Relaxed structures from a DFT study of interstitial H near the interface of SiO2 on Si0.75Ge0.25(110) strained to Si

They can include metastable forms and reference structures, such as a clean host or a free molecule. Learned potentials proposed many of the starting structures, and made any amorphous part.

A periodic cell (Ge24H7O73Si128, net moment 1 μB), relaxed in r2SCAN:
232
Lattice="10.8886 0 0 0 11.5491 0 -0.1192 0.8476 31.2664" pbc="T T T"
Si 1.51 4.102 0.545
Si 1.49 0.325 0.612
Si 7.929 2.161 0.633
Si 7.963 6.077 0.632
Si 1.459 7.902 0.646
Si 2.863 6.042 0.669
Si 2.722 9.884 0.697
Si 2.897 2.204 0.769
Si 6.678 4.134 0.833
Si 6.712 8.038 0.835
Si 8.076 9.937 0.8
Si 6.631 0.213 0.85
Si 9.491 2.201 2.45
Si 0.014 4.12 2.449
Si 0 0.303 2.497
Si 9.491 6.024 2.461
Ge 0.011 7.95 2.563
Si 9.537 9.924 2.615
Si 4.027 6.051 2.698
Si 3.982 9.905 2.686
Si 5.341 0.247 2.775
Si 4.04 2.181 2.783
Ge 5.396 4.123 2.805
Ge 5.393 7.998 2.785
Si 1.232 0.27 4.534
Si 8.153 2.191 4.456
Si 1.278 4.158 4.481
Si 8.192 6.042 4.488
Si 6.776 0.288 4.609
Ge 2.606 2.198 4.639
Si 2.66 6.046 4.582
Si 1.291 7.942 4.602
Ge 2.636 9.9 4.627
Ge 8.178 9.904 4.593
Si 6.849 4.127 4.653
Si 6.818 7.946 4.663
Si 10.842 0.243 6.498
Ge 9.456 2.166 6.47
Si 5.462 4.142 6.549
Ge 10.856 4.147 6.482
Si 4.073 6.04 6.476
Si 9.485 6.085 6.46
Si 10.85 7.976 6.539
Si 5.447 0.255 6.55
Ge 4.067 2.206 6.584
Si 5.425 7.969 6.56
Si 4.071 9.896 6.554
Si 9.503 9.889 6.569
Ge 2.702 6.046 8.429
Ge 8.113 6.059 8.42
Ge 1.333 0.265 8.461
Si 6.777 0.262 8.48
Si 2.688 2.22 8.521
Si 8.113 2.185 8.456
Si 1.319 4.104 8.465
Si 6.765 4.098 8.49
Si 1.321 7.99 8.465
Si 6.74 8.004 8.515
Si 2.72 9.868 8.489
Si 8.136 9.896 8.485
Si 9.474 2.182 10.383
Si -0.025 4.08 10.399
Si 4.066 6.081 10.369
Ge 9.532 6.059 10.397
Si 0.008 8.017 10.428
Si 9.502 9.897 10.402
Ge 5.376 11.806 10.426
Si 10.841 11.817 10.428
Si 3.996 2.2 10.455
Ge 5.404 4.121 10.455
Si 5.415 7.982 10.464
Si 4.013 9.853 10.458
Si 8.097 2.174 12.299
Si 1.305 4.1 12.342
Ge 2.668 6.061 12.283
Si 2.664 2.185 12.386
Si 6.767 4.089 12.419
Ge 8.12 6.048 12.384
Si 1.296 8.011 12.407
Si 6.732 7.988 12.423
Si 2.688 9.894 12.409
Ge 8.136 9.903 12.363
Si 1.329 11.803 12.352
Si 6.739 11.825 12.379
Ge 9.474 2.196 14.227
Ge 4.121 6.064 14.232
Si 4.047 2.166 14.295
Si -0.039 4.125 14.267
Si 9.515 6.056 14.31
Si 9.458 9.868 14.349
Ge -0.004 11.776 14.338
Si 5.407 11.82 14.32
Si 5.423 4.058 14.355
Si -0.053 7.982 14.351
Si 5.423 8.037 14.391
Si 4.018 9.914 14.383
Si 2.314 6.07 15.705
Si 1.389 4.031 16.115
Ge 8.07 6.045 16.205
Si 2.78 2.16 16.258
Ge 8.201 2.189 16.281
Si 6.728 4.084 16.312
Si 8.073 9.912 16.254
Si 1.354 11.843 16.322
Si 6.746 11.828 16.257
Ge 1.229 8.047 16.392
Si 6.695 8.017 16.385
Si 2.717 9.928 16.385
H 3.441 5.823 17.122
Si 0.201 4.2 18.068
Si 9.5 5.918 18.067
Si 4.087 2.162 18.23
Si 9.712 2.304 18.173
Si 9.394 9.973 18.175
Si -0.014 11.788 18.249
Si 5.449 11.797 18.218
Si 5.497 4.029 18.345
Si 10.619 7.967 18.3
Si 4.21 5.965 18.438
Si 5.34 7.985 18.39
Si 4.002 9.975 18.392
O 8.567 5.441 19.35
H 3.159 2.134 19.4
O 8.72 2.687 19.434
O 1.089 4.364 19.467
O 8.517 10.146 19.567
O 0.866 11.559 19.624
O 6.421 11.762 19.551
O 6.445 3.929 19.695
O 3.128 6.028 19.655
O 6.188 7.753 19.811
O 3.143 10.266 19.782
Si 8.031 4.046 19.982
Si 1.907 5.347 20.465
Si 7.429 10.908 20.48
Si 0.264 7.932 20.57
Si 1.784 10.644 20.596
O 0.983 6.541 21.037
O 1.096 9.247 21.029
H 9.842 7.99 21.244
Si 6.151 8.241 21.348
O 6.668 9.774 21.352
O 8.395 4.097 21.527
O 8.1 11.945 21.52
O 2.483 4.501 21.701
O 4.658 8.236 21.996
O 1.975 11.479 21.957
O 7.021 7.25 22.309
O 3.133 2.107 22.61
O 4.961 4.016 22.587
Si 3.37 3.699 22.76
Si 7.723 0.876 23.017
O 6.617 2.046 23.016
Si 8.781 4.624 22.983
O 9.218 6.192 23.032
Si 2.109 0.988 23.17
O 10.026 3.774 23.535
Si 8.129 7.301 23.508
O 0.738 1.709 23.649
Si 6.103 3.452 23.609
Si 4.466 8.355 23.604
O 8.442 8.894 23.691
O 9.056 1.334 23.775
O 7.394 4.409 23.816
O 7.059 11.202 23.806
O 3.213 9.285 23.973
Si 10.25 2.317 24.209
O 4.148 6.878 24.215
O 5.835 8.962 24.241
O 2.949 4.069 24.289
Si 7.246 9.744 24.427
O 2.701 11.778 24.475
H 0.364 9.222 24.844
O 0.791 10.081 24.815
Si 2.389 10.264 24.97
O 5.367 3.309 25.055
O 7.837 6.861 25.06
Si 3.916 3.82 25.576
Si 3.633 6.719 25.749
O 10.157 2.526 25.82
O 2.029 6.984 25.847
O 7.586 9.944 25.994
O 10.308 7.156 26.113
O 9.086 4.883 26.337
O 4.019 5.257 26.325
Si 8.828 6.479 26.289
H 6.674 0.736 26.5
O 3.286 2.698 26.534
O 2.858 10.014 26.505
O 4.401 7.867 26.575
Si 0.823 7.039 26.922
Si 9.476 3.442 26.968
Si 6.763 10.919 27.013
O 5.296 10.31 27.203
Si 4.075 9.286 27.286
O 8.133 2.803 27.623
O 8.162 7.043 27.644
O 1.38 1.317 27.783
O 0.902 5.753 27.869
O 1.009 8.307 27.892
Si 2.658 2.285 27.952
O 10.477 3.597 28.233
O 7.473 10.905 28.465
O 9.868 12.044 28.543
O 2.182 3.631 28.726
O 9.68 9.443 28.703
Si 0.804 4.471 28.827
O 3.85 8.884 28.841
O 3.74 1.481 28.851
O 7.378 4.957 28.918
Si 7.452 3.358 28.987
Si 7.433 6.555 28.994
Si 0.543 12.134 28.953
O 5.929 2.842 29.069
O 5.928 7.157 29.074
Si 0.354 9.192 29.056
O 1.113 10.624 29.12
Si 8.936 10.83 29.096
Si 4.767 7.992 29.843
Si 4.805 2.065 29.918
O 8.306 2.914 30.305
O 8.322 6.981 30.294
O 0.665 1.342 30.383
O 0.558 4.89 30.369
O 0.47 8.523 30.52
O 3.784 6.978 30.642
O 8.877 10.918 30.704
O 5.523 0.904 30.781
H 3.551 10.748 30.826
O 4.003 3.054 30.917
O 5.511 9.006 30.857
H 5.587 5.03 30.981

A periodic cell (Ge24H7O73Si128, charge -1), relaxed in r2SCAN:
232
Lattice="10.8886 0 0 0 11.5491 0 -0.1192 0.8476 31.2664" pbc="T T T"
Si 1.508 4.09 0.545
Si 1.497 0.32 0.615
Si 7.938 2.156 0.631
Si 7.97 6.074 0.636
Si 1.464 7.897 0.648
Si 2.862 6.032 0.678
Si 2.729 9.878 0.699
Si 6.635 0.211 0.849
Si 2.904 2.2 0.772
Si 6.686 4.13 0.835
Si 6.717 8.033 0.84
Si 8.081 9.934 0.802
Si 0.009 0.299 2.5
Si 9.498 2.197 2.451
Si 0.022 4.114 2.453
Si 9.5 6.019 2.463
Ge 0.02 7.946 2.567
Si 9.543 9.92 2.617
Si 4.029 6.044 2.709
Si 3.991 9.901 2.687
Si 5.352 0.243 2.778
Si 4.049 2.176 2.786
Ge 5.405 4.118 2.807
Ge 5.398 7.991 2.787
Si 1.241 0.266 4.537
Si 8.164 2.188 4.461
Si 1.288 4.153 4.486
Si 8.205 6.038 4.491
Si 6.788 0.284 4.613
Ge 2.618 2.193 4.644
Si 2.67 6.041 4.6
Si 1.302 7.939 4.607
Ge 2.648 9.897 4.629
Ge 8.189 9.898 4.598
Si 6.859 4.124 4.655
Si 6.827 7.94 4.663
Si 10.855 0.24 6.505
Ge 9.469 2.164 6.476
Ge -0.016 4.144 6.49
Si 4.082 6.036 6.501
Si 9.499 6.082 6.464
Si -0.022 7.973 6.547
Si 5.462 0.25 6.557
Ge 4.08 2.201 6.589
Si 5.473 4.139 6.552
Si 5.436 7.965 6.559
Si 4.084 9.892 6.555
Si 9.515 9.884 6.576
Ge 8.129 6.056 8.424
Ge 1.347 0.261 8.468
Si 6.793 0.258 8.488
Si 2.707 2.213 8.53
Si 8.124 2.184 8.462
Si 1.339 4.099 8.475
Si 6.776 4.098 8.49
Ge 2.721 6.043 8.471
Si 1.341 7.99 8.474
Si 6.751 8 8.51
Si 2.744 9.868 8.495
Si 8.15 9.892 8.493
Si 9.485 2.181 10.387
Si -0.01 4.074 10.401
Si 4.081 6.08 10.427
Ge 9.548 6.052 10.401
Si 0.021 8.011 10.43
Si 9.515 9.892 10.412
Si -0.038 11.816 10.432
Ge 5.414 11.807 10.447
Si 4.021 2.194 10.462
Ge 5.423 4.119 10.46
Si 5.436 7.981 10.462
Si 4.039 9.858 10.464
Si 8.139 2.186 12.324
Si 1.325 4.09 12.339
Ge 2.676 6.054 12.347
Si 1.344 11.807 12.349
Si 2.688 2.182 12.389
Si 6.789 4.09 12.415
Ge 8.157 6.04 12.397
Si 1.315 8.018 12.402
Si 6.754 7.97 12.412
Si 2.707 9.906 12.409
Ge 8.162 9.887 12.386
Si 6.78 11.827 12.409
Si 4.071 2.161 14.301
Ge 9.531 2.227 14.256
Si 5.44 4.063 14.343
Si 0.022 4.159 14.287
Ge 4.104 6.047 14.319
Si 9.525 6.051 14.345
Si -0.025 7.963 14.345
Si 5.407 8.02 14.336
Ge 0.017 11.783 14.342
Si 5.426 11.81 14.334
Si 4.021 9.912 14.383
Si 9.5 9.856 14.369
Si 1.465 4.095 16.153
Ge 8.004 6.22 16.176
Si 2.78 2.16 16.256
Ge 8.195 2.235 16.262
Si 6.79 4.165 16.255
Si 2.734 6.034 16.26
Si 8.112 9.96 16.257
Si 1.35 11.84 16.337
Si 6.781 11.864 16.259
Ge 1.313 7.976 16.352
Si 6.466 8.313 16.416
Si 2.718 9.922 16.379
H 5.419 9.586 16.478
Si 9.489 5.939 17.986
Si 0.174 4.206 18.058
Si 4.131 2.175 18.199
Si 9.663 2.335 18.165
Si 5.457 4.108 18.203
Si 4.03 5.972 18.206
Si 10.666 7.956 18.232
Si 9.433 9.967 18.167
Si 5.464 11.785 18.202
Si -0.035 11.824 18.27
Si 5.282 7.914 18.425
Si 4.017 9.957 18.383
O 8.594 5.508 19.321
H 3.199 2.191 19.369
O 8.638 2.755 19.397
O 1 4.334 19.504
O 6.432 11.726 19.547
O 6.383 4.099 19.585
O 3.092 5.939 19.564
O 8.528 10.088 19.555
O 0.855 11.618 19.648
O 3.13 10.298 19.766
Si 7.963 4.14 19.912
O 6.072 7.598 19.864
Si 1.887 5.326 20.43
Si 0.28 7.925 20.509
Si 7.428 10.844 20.454
Si 1.774 10.659 20.578
O 1.017 6.557 21.019
O 1.067 9.264 20.993
H 9.847 7.957 21.168
O 6.661 9.698 21.31
Si 6.095 8.182 21.354
O 8.263 4.169 21.482
O 8.093 11.873 21.516
O 2.471 4.498 21.685
O 4.613 8.253 22.027
O 1.966 11.452 21.973
O 6.951 7.213 22.357
O 3.114 2.098 22.614
O 4.947 3.995 22.573
Si 3.353 3.692 22.738
Si 8.726 4.619 22.935
Si 7.703 0.839 22.992
O 6.614 2.026 22.984
O 9.184 6.18 23.039
Si 2.089 0.977 23.166
O 9.968 3.733 23.444
Si 8.091 7.283 23.514
O 0.713 1.699 23.634
Si 6.088 3.425 23.586
Si 4.436 8.356 23.629
O 8.405 8.878 23.687
O 9.032 1.287 23.77
O 7.374 4.383 23.824
O 7.012 11.186 23.795
O 3.178 9.274 24.013
Si 10.213 2.302 24.165
O 4.131 6.873 24.23
O 2.94 4.068 24.273
O 5.799 8.959 24.284
Si 7.217 9.735 24.425
O 2.671 11.782 24.491
H 0.367 9.208 24.774
O 0.769 10.072 24.886
O 5.35 3.272 25.035
Si 2.37 10.272 24.998
O 7.815 6.856 25.075
Si 3.907 3.802 25.554
O 10.131 2.543 25.776
Si 3.616 6.697 25.758
O 2.01 6.95 25.854
O 7.588 9.952 25.986
O 10.294 7.162 26.118
O 9.08 4.889 26.344
O 4.016 5.232 26.32
Si 8.816 6.483 26.292
H 6.636 0.725 26.51
O 3.275 2.684 26.518
O 2.863 10.034 26.531
O 4.365 7.845 26.602
Si 9.47 3.439 26.949
Si 0.808 7.036 26.927
Si 6.757 10.907 27.014
O 5.308 10.267 27.229
Si 4.064 9.273 27.303
O 8.132 2.799 27.616
O 8.156 7.048 27.651
O 1.382 1.311 27.784
Si 2.658 2.284 27.942
O 0.869 5.761 27.891
O 1.013 8.307 27.89
O 10.482 3.577 28.21
O 7.481 10.907 28.461
O 9.873 12.041 28.547
O 2.182 3.634 28.709
O 9.685 9.44 28.706
O 3.744 1.486 28.844
Si 0.795 4.46 28.822
O 7.385 4.954 28.917
O 3.839 8.876 28.861
Si 7.458 3.354 28.983
Si 7.432 6.553 28.999
Si 0.548 12.132 28.957
O 5.934 2.842 29.068
O 5.925 7.148 29.081
Si 0.359 9.189 29.056
O 1.117 10.621 29.125
Si 8.941 10.827 29.096
Si 4.807 2.066 29.915
Si 4.767 7.984 29.854
O 8.312 2.91 30.3
O 8.324 6.978 30.296
O 0.673 1.341 30.384
O 0.552 4.859 30.37
O 0.477 8.518 30.519
O 3.793 6.968 30.659
O 8.88 10.913 30.703
O 5.525 0.905 30.779
H 3.553 10.744 30.824
O 4.004 3.055 30.912
O 5.519 9.002 30.858
H 5.599 5.025 30.98

A periodic cell (Ge24H7O73Si128, net moment 1 μB), relaxed in r2SCAN:
232
Lattice="10.8886 0 0 0 11.5491 0 -0.1192 0.8476 31.2664" pbc="T T T"
Si 1.504 4.099 0.544
Si 1.489 0.324 0.611
Si 7.929 2.163 0.635
Si 7.968 6.082 0.63
Si 1.462 7.903 0.645
Si 2.859 6.039 0.676
Si 2.725 9.884 0.691
Si 6.629 0.217 0.847
Si 2.891 2.205 0.772
Si 6.682 4.139 0.833
Si 6.713 8.039 0.84
Si 8.074 9.939 0.799
Si 9.495 2.202 2.45
Si 0.003 0.303 2.498
Si 0.018 4.121 2.451
Si 9.496 6.025 2.459
Ge 0.016 7.952 2.564
Si 9.54 9.924 2.613
Si 4.027 6.049 2.708
Si 3.988 9.905 2.679
Si 5.346 0.247 2.775
Si 4.044 2.181 2.782
Ge 5.4 4.123 2.804
Ge 5.395 7.996 2.788
Si 1.239 0.269 4.532
Si 8.161 2.192 4.457
Si 1.286 4.157 4.482
Si 8.201 6.042 4.486
Si 6.787 0.288 4.607
Ge 2.613 2.197 4.639
Si 2.667 6.045 4.597
Si 1.299 7.942 4.602
Ge 2.644 9.9 4.618
Ge 8.186 9.902 4.594
Si 6.857 4.127 4.65
Si 6.826 7.944 4.663
Si 10.852 0.242 6.499
Si 5.46 0.254 6.548
Ge 9.469 2.167 6.47
Ge -0.018 4.147 6.486
Si 5.47 4.141 6.546
Si 4.082 6.039 6.496
Si 9.498 6.083 6.456
Si -0.025 7.975 6.541
Si 4.084 9.895 6.539
Ge 4.078 2.204 6.582
Si 5.435 7.967 6.559
Si 9.514 9.886 6.571
Ge 8.126 6.056 8.412
Ge 1.349 0.262 8.458
Si 6.795 0.262 8.476
Si 2.707 2.215 8.523
Si 8.127 2.187 8.456
Si 1.339 4.101 8.469
Si 6.776 4.097 8.482
Ge 2.723 6.043 8.467
Si 1.342 7.989 8.465
Si 6.752 7.999 8.512
Si 2.741 9.868 8.472
Si 8.148 9.892 8.488
Si 9.491 2.183 10.38
Si -0.006 4.079 10.398
Si 4.084 6.076 10.423
Ge 9.548 6.053 10.386
Si 0.02 8.009 10.419
Si 4.045 9.855 10.429
Si 9.518 9.892 10.403
Si -0.035 11.816 10.421
Ge 5.413 11.808 10.432
Si 4.019 2.195 10.457
Ge 5.428 4.116 10.454
Si 5.437 7.978 10.466
Si 8.148 2.177 12.317
Si 1.323 4.095 12.342
Ge 2.685 6.056 12.347
Si 1.343 11.803 12.338
Si 2.684 2.181 12.385
Si 6.799 4.083 12.409
Ge 8.15 6.044 12.378
Si 1.314 8.011 12.392
Si 6.755 7.98 12.423
Si 2.7 9.899 12.355
Ge 8.175 9.886 12.381
Si 6.788 11.822 12.387
Si 4.068 2.165 14.291
Ge 9.535 2.194 14.257
Si 0.015 4.136 14.291
Si 5.438 4.066 14.324
Ge 4.112 6.062 14.325
Si 9.542 6.057 14.307
Si 4.024 9.918 14.303
Si 5.422 11.813 14.302
Si -0.005 7.972 14.352
Si 5.433 8.035 14.377
Si 9.499 9.851 14.373
Ge 0.047 11.755 14.351
Si 1.466 4.069 16.142
Ge 8.082 6.054 16.195
Si 6.753 11.804 16.241
Si 2.799 2.147 16.255
Ge 8.203 2.174 16.27
Si 6.754 4.083 16.261
Si 2.741 6.001 16.259
Si 8.089 9.895 16.262
Si 1.404 11.812 16.338
Ge 1.332 7.94 16.367
Si 6.677 8.022 16.4
Si 2.812 9.831 16.402
H 4.295 9.107 16.683
Si 9.528 5.928 18.046
Si 0.197 4.178 18.056
Si 4.129 2.175 18.21
Si 9.68 2.305 18.173
Si 5.461 4.104 18.235
Si 4.041 5.982 18.201
Si 10.681 7.961 18.25
Si 9.428 9.957 18.17
Si 5.441 11.773 18.193
Si 0.001 11.788 18.262
Si 5.267 7.962 18.389
Si 3.956 9.971 18.521
H 3.199 2.165 19.379
O 8.652 2.734 19.394
O 8.622 5.488 19.358
O 1.045 4.326 19.48
O 6.434 11.701 19.509
O 6.407 4.09 19.594
O 3.111 5.965 19.561
O 8.545 10.099 19.562
O 0.877 11.567 19.639
O 6.084 7.641 19.813
Si 7.986 4.112 19.939
O 3.215 10.401 19.944
Si 1.914 5.321 20.425
Si 0.3 7.918 20.53
Si 7.428 10.848 20.454
Si 1.774 10.673 20.653
O 1.018 6.534 21.009
O 1.124 9.236 20.995
H 9.869 7.971 21.189
Si 6.099 8.183 21.331
O 6.654 9.704 21.296
O 8.291 4.121 21.501
O 8.076 11.896 21.499
O 2.498 4.486 21.666
O 4.619 8.232 22.005
O 1.857 11.477 22.037
O 6.971 7.213 22.314
O 3.111 2.089 22.613
O 4.956 3.984 22.57
Si 3.363 3.683 22.741
Si 7.713 0.845 22.994
O 6.625 2.03 23.003
Si 8.73 4.617 22.953
O 9.186 6.179 23.015
Si 2.079 1 23.218
O 9.97 3.747 23.484
Si 8.095 7.285 23.495
Si 6.09 3.427 23.599
Si 4.44 8.354 23.611
O 9.058 1.285 23.746
O 0.734 1.747 23.707
O 8.412 8.878 23.664
O 7.367 4.398 23.824
O 7.03 11.181 23.783
O 3.195 9.293 23.988
Si 10.208 2.313 24.199
O 4.122 6.877 24.219
O 2.942 4.068 24.267
O 5.813 8.948 24.25
Si 7.225 9.729 24.414
O 2.688 11.788 24.514
H 0.358 9.221 24.837
O 0.778 10.084 24.852
O 5.346 3.277 25.042
Si 2.377 10.269 24.993
O 7.822 6.86 25.056
Si 3.9 3.808 25.558
O 10.095 2.533 25.805
Si 3.615 6.705 25.753
O 2.011 6.966 25.853
O 7.586 9.939 25.976
O 10.293 7.166 26.114
O 9.069 4.894 26.346
O 4.009 5.24 26.315
Si 8.812 6.49 26.286
H 6.658 0.722 26.493
O 3.262 2.693 26.52
O 2.854 10.011 26.525
O 4.379 7.847 26.591
Si 0.806 7.04 26.926
Si 9.448 3.449 26.968
Si 6.76 10.904 27.002
O 5.3 10.282 27.201
Si 4.069 9.272 27.295
O 8.11 2.809 27.627
O 8.146 7.057 27.64
O 1.371 1.315 27.784
Si 2.647 2.288 27.944
O 0.868 5.758 27.88
O 1.006 8.307 27.893
O 10.463 3.588 28.225
O 7.473 10.895 28.453
O 9.862 12.042 28.544
O 2.168 3.634 28.716
O 9.678 9.44 28.706
O 3.735 1.492 28.845
Si 0.785 4.467 28.825
O 7.384 4.967 28.928
O 3.845 8.883 28.854
Si 7.442 3.368 28.993
Si 7.431 6.566 28.996
Si 0.536 12.134 28.955
O 5.917 2.862 29.077
O 5.924 7.159 29.083
Si 0.352 9.191 29.057
O 1.108 10.625 29.125
Si 8.932 10.826 29.092
Si 4.795 2.073 29.917
Si 4.765 7.992 29.854
O 8.3 2.916 30.306
O 8.324 6.994 30.293
O 0.66 1.343 30.384
O 0.547 4.877 30.372
O 0.471 8.522 30.522
O 3.788 6.976 30.656
O 8.869 10.916 30.7
O 5.519 0.914 30.779
H 3.55 10.751 30.817
O 3.993 3.059 30.917
O 5.508 9.009 30.865
H 5.588 5.03 30.983

A periodic cell (Ge24H7O73Si128, net moment 1 μB), relaxed in r2SCAN:
232
Lattice="10.8886 0 0 0 11.5491 0 -0.1192 0.8476 31.2664" pbc="T T T"
Si 1.507 0.325 0.607
Si 7.943 2.161 0.633
Si 1.51 4.088 0.555
Si 7.978 6.08 0.642
Si 1.472 7.901 0.631
Si 2.861 6.029 0.682
Si 2.737 9.882 0.685
Si 6.643 0.216 0.845
Si 2.908 2.204 0.779
Si 6.696 4.135 0.834
Si 6.729 8.041 0.835
Si 8.092 9.942 0.797
Si 9.509 2.197 2.445
Si 0.019 0.3 2.489
Si 0.028 4.115 2.454
Si 9.515 6.023 2.456
Ge 0.033 7.95 2.554
Si 9.557 9.923 2.608
Si 4.037 6.047 2.706
Si 3.998 9.904 2.674
Si 5.36 0.243 2.771
Si 4.063 2.177 2.782
Ge 5.41 4.123 2.799
Ge 5.404 7.995 2.772
Si 8.173 2.188 4.447
Si 1.256 0.268 4.521
Si 1.304 4.153 4.476
Si 8.217 6.04 4.474
Si 6.802 0.282 4.599
Ge 2.63 2.194 4.633
Si 6.873 4.125 4.639
Si 2.681 6.042 4.593
Si 1.317 7.941 4.59
Si 6.841 7.942 4.636
Ge 2.659 9.899 4.616
Ge 8.201 9.898 4.583
Si 9.52 6.081 6.436
Si -0.019 0.241 6.484
Si 5.476 0.25 6.538
Ge 9.484 2.163 6.455
Ge -0.003 4.141 6.471
Si 5.489 4.138 6.534
Si 4.099 6.036 6.485
Si -0.005 7.974 6.527
Si 5.45 7.967 6.523
Si 4.099 9.893 6.538
Ge 4.098 2.201 6.57
Si 9.536 9.884 6.553
Ge 1.366 0.262 8.442
Si 8.146 2.181 8.441
Ge 8.148 6.055 8.385
Si 6.817 0.254 8.459
Si 2.725 2.212 8.505
Si 1.355 4.096 8.45
Si 6.802 4.097 8.463
Ge 2.733 6.039 8.45
Si 1.36 7.988 8.451
Si 6.775 8 8.453
Si 2.757 9.868 8.476
Si 8.171 9.891 8.463
Si 4.056 2.192 10.423
Si 9.511 2.178 10.365
Si 0.011 4.074 10.377
Ge 5.448 4.119 10.426
Si 4.101 6.074 10.398
Ge 9.568 6.051 10.357
Si 0.038 8.011 10.402
Si 5.454 7.975 10.383
Si 4.063 9.852 10.438
Si 9.538 9.896 10.379
Si -0.008 11.814 10.409
Ge 5.436 11.801 10.411
Si 2.733 2.175 12.345
Si 8.158 2.18 12.294
Si 1.367 4.073 12.302
Ge 8.161 6.042 12.338
Ge 2.7 6.052 12.322
Si 6.769 7.983 12.318
Ge 8.187 9.892 12.348
Si 1.392 11.809 12.316
Si 6.809 4.084 12.382
Si 1.337 8.011 12.374
Si 2.735 9.89 12.392
Si 6.799 11.824 12.37
Ge 9.548 2.198 14.224
Si 0.068 4.111 14.245
Si 9.612 6.02 14.22
Si 5.436 8.026 14.229
Si 4.075 2.162 14.278
Si 5.443 4.064 14.298
Ge 4.117 6.054 14.306
Si -0.001 7.973 14.316
Si 9.552 9.886 14.31
Ge 0.082 11.789 14.309
Si 5.435 11.815 14.289
Si 4.047 9.918 14.375
Si 6.997 7.994 15.903
Si 1.475 4.087 16.142
Ge 8.181 5.978 16.09
Si 2.799 2.159 16.243
Ge 8.193 2.169 16.229
Si 6.76 4.084 16.229
Si 2.735 6.032 16.242
Si 8.165 9.948 16.179
Si 6.752 11.799 16.228
Ge 1.32 7.972 16.334
Si 1.365 11.845 16.344
Si 2.726 9.918 16.385
H 5.982 8.159 17.443
Si 0.166 4.172 18.044
Si 9.533 5.946 18.005
Si 9.629 2.323 18.139
Si 9.408 9.957 18.147
Si 4.148 2.182 18.182
Si 5.471 4.12 18.208
Si 3.976 5.934 18.216
Si 10.678 7.974 18.218
Si 5.462 11.774 18.205
Si -0.071 11.822 18.264
Si 3.912 10.031 18.469
Si 5.007 7.954 18.651
O 8.57 5.533 19.284
H 3.224 2.19 19.358
O 8.614 2.774 19.363
O 0.921 4.271 19.526
O 8.508 10.07 19.534
O 6.446 11.724 19.527
O 6.382 4.126 19.592
O 3.053 5.78 19.565
O 0.711 11.628 19.704
O 3.047 10.492 19.798
Si 7.967 4.161 19.907
O 5.92 7.604 19.977
Si 1.822 5.257 20.449
Si 0.271 7.922 20.503
Si 7.433 10.846 20.455
Si 1.673 10.711 20.633
O 0.991 6.537 20.981
O 1.077 9.249 20.979
H 9.832 7.962 21.147
O 6.654 9.717 21.315
Si 6.025 8.236 21.45
O 8.318 4.201 21.458
O 8.102 11.883 21.499
O 2.375 4.454 21.725
O 1.842 11.47 22.037
O 4.546 8.381 22.099
O 6.865 7.252 22.435
O 4.894 4.004 22.546
O 3.097 2.077 22.636
Si 3.31 3.677 22.759
O 6.608 2.069 22.914
Si 8.704 4.673 22.932
Si 7.692 0.878 22.969
O 9.135 6.242 23.026
Si 2.038 1.002 23.218
Si 6.058 3.449 23.545
O 9.936 3.801 23.484
Si 8.043 7.322 23.558
O 9.014 1.343 23.743
O 0.689 1.776 23.656
Si 4.379 8.429 23.707
O 8.348 8.918 23.719
O 7.324 4.436 23.767
O 6.991 11.238 23.779
O 3.098 9.305 24.101
Si 10.181 2.357 24.181
O 2.924 4.066 24.294
O 4.115 6.919 24.254
O 5.746 9.046 24.343
Si 7.178 9.803 24.455
O 2.612 11.813 24.544
O 5.345 3.274 25.001
O 0.707 10.141 24.996
O 7.794 6.871 25.107
H 0.268 9.291 25.071
Si 2.311 10.316 25.09
Si 3.916 3.809 25.559
O 10.1 2.557 25.791
Si 3.605 6.705 25.78
O 1.996 6.919 25.876
O 7.567 10.042 26.004
O 10.285 7.174 26.12
O 4.041 5.241 26.315
Si 8.808 6.496 26.314
O 9.064 4.902 26.36
O 3.304 2.691 26.533
H 6.536 0.767 26.566
O 4.326 7.866 26.628
O 2.848 10.081 26.604
Si 0.792 7.037 26.942
Si 9.45 3.452 26.968
Si 6.72 10.953 27.061
O 5.304 10.252 27.298
Si 4.04 9.284 27.354
O 8.113 2.806 27.623
O 8.16 7.071 27.67
O 1.386 1.327 27.775
Si 2.661 2.298 27.947
O 0.829 5.782 27.931
O 1.002 8.33 27.874
O 10.469 3.58 28.222
O 7.478 10.959 28.487
O 9.878 12.067 28.545
O 2.175 3.654 28.7
O 9.679 9.466 28.698
Si 0.78 4.463 28.838
O 3.734 1.496 28.86
O 7.391 4.965 28.924
O 3.809 8.863 28.903
Si 7.447 3.365 28.991
Si 7.432 6.563 29.011
Si 0.352 9.207 29.049
Si 0.553 12.149 28.951
O 5.922 2.861 29.073
O 5.922 7.151 29.085
O 1.114 10.636 29.124
Si 8.945 10.857 29.099
Si 4.803 2.079 29.923
Si 4.767 7.977 29.872
O 8.307 2.913 30.301
O 8.328 6.989 30.303
O 0.686 1.36 30.378
O 0.542 4.844 30.391
O 0.477 8.525 30.508
O 3.813 6.947 30.681
O 8.903 10.931 30.708
O 5.526 0.918 30.782
H 3.566 10.751 30.816
O 4.006 3.072 30.918
O 5.525 9.005 30.86
H 5.613 5.029 30.976
